Computed values

Q: What does r2SCAN+rVV10 give for initially clean Al(110) after adsorption of 1.1 Br atoms per nm² (0.90 nm² surface cell)?
A: The mean Bader charge of added Br bonded to 1 Al is -0.81 e and the ⟨d(Br–Al)⟩ for added Br bonded to 1 Al is 2.316 Å.

Q: What does r2SCAN+rVV10 give for the reconstructed clean β-Ga2O3(010) surface after replacement of 7.3 O atoms per nm² with 2 F each (1.37 nm² surface cell) (remark: a rebuilt layer, which a real surface needn't reach)?
A: The mean Bader charge of added F bonded to 2 Ga is -0.75 e and the ⟨d(F–Ga)⟩ for added F bonded to 2 Ga is 1.907 Å.

Q: What does r2SCAN+rVV10 give for hydroxylated MgO(111), with 13.1 bridging OH per nm², after adsorbing 2.2 HF per nm² (0.92 nm² cell) (remark: a rebuilt layer, which a real surface needn't reach)?
A: The mean Bader charge of added F bonded to 3 Mg is -0.92 e and the ⟨d(F–Mg)⟩ for added F bonded to 3 Mg is 2.018 Å.

Q: What does r2SCAN+rVV10 give for the initially clean (10-10) facet of wurtzite-phase ZnO with HF adsorbed to an areal density of 1.5 × 10¹⁴ cm⁻² (1.34 nm² surface cell)?
A: The mean Bader charge of added F bonded to 1 Zn is -0.77 e and the ⟨d(F–Zn)⟩ for added F bonded to 1 Zn is 1.864 Å.

Q: What does r2SCAN+rVV10 give for initially bare Cu(110), after adsorbing 11.2 N per nm² (0.72 nm² cell) (remark: a rebuilt layer, which a real surface needn't reach)?
A: The average Bader charge of added N bonded to 6 Cu, at least one of which lies more than 0.6 Å above it is -1.33 e and the d_avg(N–Cu) for introduced N bound to 6 Cu (the highest of them more than 0.6 Å above that N) is 1.907 Å.

Q: What does r2SCAN+rVV10 give for H-terminated Si(110) (one H per top Si atom) with 2.4 H per nm² replaced by F (1.25 nm² surface cell)?
A: The mean Bader charge of added F bonded to 1 Si is -0.88 e and the ⟨d(F–Si)⟩ for added F bonded to 1 Si is 1.618 Å.

Task: estimate the r2SCAN+rVV10 result for germanium (100) surface, initially bare with p(2×2) buckled dimers, after adsorption of 3.1 × 10¹⁴ HF molecules/cm² (1.28 nm² surface cell).
Answer: mean Bader charge of added F bonded to 1 Ge -0.71 e and ⟨d(F–Ge)⟩ for added F bonded to 1 Ge 1.752 Å

Task: estimate the r2SCAN+rVV10 result for initially bare monoclinic ZrO2(-111), after replacing 3.0 O per nm² by S (1.33 nm² cell).
Answer: mean Bader charge of added S bonded to 3 Zr -1.19 e and ⟨d(S–Zr)⟩ for added S bonded to 3 Zr 2.610 Å

Q: What does r2SCAN+rVV10 give for restructured clean m-HfO2(001) after adsorption of 11.4 HBr molecules per nm² (1.05 nm² surface cell) (remark: a rebuilt layer, which a real surface needn't reach)?
A: The mean Bader charge of added Br bonded to 1 Hf is -0.59 e and the ⟨d(Br–Hf)⟩ for added Br bonded to 1 Hf is 2.586 Å.

Task: estimate the r2SCAN+rVV10 result for the 2×1-reconstructed Si0.5Ge0.5(100) surface, one H per dimer atom, after 3.3 H per square nanometre are replaced by I (1.23 nm² surface cell) (remark: one random arrangement of the alloy).
Answer: mean Bader charge of added I bonded to 1 Ge -0.33 e and ⟨d(I–Ge)⟩ for added I bonded to 1 Ge 2.544 Å

Task: estimate the r2SCAN+rVV10 result for the GaN(0001) surface with 3/4 ML OH and 1/4 ML H2O atop Ga, after substitution of Cl for 2.9 OH per nm² (1.05 nm² surface cell) (remark: the polar slab has an unscreened field; the starting surface has a lower form).
Answer: mean Bader charge of added Cl bonded to 1 Ga -0.64 e and ⟨d(Cl–Ga)⟩ for added Cl bonded to 1 Ga 2.201 Å

Q: What does r2SCAN+rVV10 give for initially clean Mo(100) after adsorption of 15.2 S atoms per nm² (0.79 nm² surface cell) (remark: a rebuilt layer, which a real surface needn't reach; r2SCAN+rVV10's magnetism here may be an artefact)?
A: The average Bader charge of added S bonded to 7 Mo, at least one of which lies more than 0.6 Å above it is -1.16 e and the d_avg(S–Mo) for introduced S bound to 7 Mo (the highest of them more than 0.6 Å above that S) is 2.429 Å.

Task: estimate the r2SCAN+rVV10 result for a rearranged form of bare C54-TiSi2(001), after adsorbing 5.1 H per nm² (1.57 nm² surface cell).
Answer: mean Bader charge (added H bonded to 1 Si and 1 Ti) -0.67 e, mean H-Si bond length (added H bonded to 1 Si and 1 Ti) 1.616 Å and mean H-Ti bond length (added H bonded to 1 Si and 1 Ti) 1.942 Å

Task: estimate the r2SCAN+rVV10 result for initially bare bixbyite Y2O3(111), after adsorbing 9.3 HCl per nm² (1.94 nm² cell) (remark: a rebuilt layer, which a real surface needn't reach).
Answer: mean Bader charge of added H bonded to 1 O 0.60 e and ⟨d(H–O)⟩ for added H bonded to 1 O 0.974 Å

Q: What does r2SCAN+rVV10 give for hydroxylated bixbyite In2O3 (111) slab, 3.4 bridging OH per nm², 3.4 OH per nm² replaced by F (1.78 nm² surface cell)?
A: The mean Bader charge of added F bonded to 2 In is -0.78 e and the ⟨d(F–In)⟩ for added F bonded to 2 In is 2.236 Å.

Task: estimate the r2SCAN+rVV10 result for HCl/TiO2(110) (rutile, 0.9 molecules nm⁻² adsorbed on the clean surface) (1.15 nm² surface cell) (remark: sensitive to the slab's thickness).
Answer: mean Bader charge of added H bonded to 1 O 0.62 e and ⟨d(H–O)⟩ for added H bonded to 1 O 0.971 Å

Task: estimate the r2SCAN+rVV10 result for an originally pristine β-phase Si3N4(10-10) surface that has adsorbed 2.3 HCl per square nanometer (1.32 nm² surface cell) (remark: a rebuilt layer, which a real surface needn't reach).
Answer: mean Bader charge of added Cl bonded to 1 Si -0.79 e and ⟨d(Cl–Si)⟩ for added Cl bonded to 1 Si 2.043 Å

Q: What does r2SCAN+rVV10 give for rearranged F-containing amorphous Al2O3 after replacement of 2.7 O/nm² with 2 F each (1.11 nm² surface cell) (remark: one patch of a glass that a learned potential made)?
A: The mean Bader charge of added F bonded to 2 Al is -0.90 e and the ⟨d(F–Al)⟩ for added F bonded to 2 Al is 1.827 Å.

Task: estimate the r2SCAN+rVV10 result for originally adsorbate-free amorphous InGaZnO4 following an uptake of 12.0 HCl per nm² (1.16 nm² surface cell) (remark: a rebuilt layer, which a real surface needn't reach; one patch of a glass that a learned potential made).
Answer: mean Bader charge of added Cl bonded to 1 In -0.60 e and ⟨d(Cl–In)⟩ for added Cl bonded to 1 In 2.360 Å

Q: What does r2SCAN+rVV10 give for initially bare InP(110), after adsorbing 6.1 HCl per nm² (1.47 nm² cell) (remark: a rebuilt layer, which a real surface needn't reach)?
A: The mean Bader charge of added Cl bonded to 1 In is -0.63 e and the ⟨d(Cl–In)⟩ for added Cl bonded to 1 In is 2.382 Å.

Q: What does r2SCAN+rVV10 give for F-covered TiN(100) at a coverage of 16.8 F atoms/nm², starting from the clean surface (0.71 nm² surface cell) (remark: a rebuilt layer, which a real surface needn't reach; the slab may be too thin)?
A: The average Bader charge of added F bonded to 2 Ti, at least one of which lies more than 0.6 Å above it is -0.74 e and the d_avg(F–Ti) for introduced F bound to 2 Ti (the highest of them more than 0.6 Å above that F) is 1.971 Å.

Q: What does r2SCAN+rVV10 give for AlN(10-10), with one NH2 on each top Al and one H on each top N, after adsorbing 4.3 HF per nm² (0.93 nm² cell)?
A: The mean Bader charge of added F bonded to 1 Al is -0.90 e and the ⟨d(F–Al)⟩ for added F bonded to 1 Al is 1.711 Å.

Task: estimate the r2SCAN+rVV10 result for 4H-SiC(0001), with one H on each top Si atom, after adsorbing 1.0 HCl per nm² (0.98 nm² surface cell) (remark: a rebuilt layer, which a real surface needn't reach; on the hexagonally stacked one of this polytype's two terraces).
Answer: mean Bader charge of added Cl bonded to 1 Si -0.78 e and ⟨d(Cl–Si)⟩ for added Cl bonded to 1 Si 2.081 Å

Task: estimate the r2SCAN+rVV10 result for initially clean, siloxane-terminated α-quartz SiO2(0001) with 2.8 O/nm² replaced by F (2 F per O) (1.44 nm² surface cell) (remark: a rebuilt layer, which a real surface needn't reach).
Answer: mean Bader charge of added F bonded to 1 Si -0.86 e and ⟨d(F–Si)⟩ for added F bonded to 1 Si 1.568 Å

Task: estimate the r2SCAN+rVV10 result for initially clean Ru(0001) after adsorption of 5.3 H atoms per nm² (0.76 nm² surface cell).
Answer: average Bader charge of added H at an fcc hollow site, bonded to 3 Ru -0.29 e and d_avg(H–Ru) for fcc-hollow H adatoms each bound to 3 Ru 1.892 Å

Task: estimate the r2SCAN+rVV10 result for fluorinated rutile SnO2(110) with 4.7 terminal F/nm² and 4.7 bridging F/nm², plus 6.2 adsorbed HF/nm² (1.29 nm² surface cell) (remark: a rebuilt layer, which a real surface needn't reach; sensitive to the slab's thickness).
Answer: mean Bader charge of added F bonded to 1 Sn -0.73 e and ⟨d(F–Sn)⟩ for added F bonded to 1 Sn 1.937 Å

Q: What does r2SCAN+rVV10 give for initially bare Ir(111), after adsorbing 3.9 S per nm² (0.76 nm² cell)?
A: The average Bader charge of added S at an fcc hollow site, bonded to 3 Ir is -0.26 e and the d_avg(S–Ir) for fcc-hollow S adatoms each bound to 3 Ir is 2.300 Å.